First-principles data

Ca2ZnTe3 [P6322] | r2SCAN+SOC | calculated bandgap energy: 0.00 eV
InAl3PAs3 [No. 25], [010] axis strained uniaxially by -1% | HSE06 hybrid DFT | calculated bandgap energy: 1.88 eV
NbTa2W3 [No. 35] | HSE06 hybrid DFT | calculated bandgap energy: 0.00 eV
InGeTe [R-3m] | r2SCAN0+SOC | calculated bandgap energy: 0.40 eV